[vdW-DF-cx] trigonal SrLaZn₂Sb₂ (P3̄m1, No. 164): density of states within about 0.2 eV of the Fermi energy = 0.531 states/eV per atom
[PBEsol+DMFT] orthorhombic ordered W₀.₅Mo₀.₅O₂ (Cmmm, No. 65), -2.25% axial strain in the [001] direction: largest persistent d-electron local moment in the paramagnet = 0.163 μ_B, instantaneous d-shell moment (maximum over sites) = 1.662 μ_B, QP mass enhancement = 1.142
[DFT (r2SCAN)] ZrIrAuIn (F-43m): lowest zone-center optical phonon frequency (negative if imaginary) = 44.80 cm⁻¹
[hybrid DFT (HSE06)] tetragonal Sc₄PtAg₃ (P4/mmm, No. 123): E_f = -0.57 eV/atom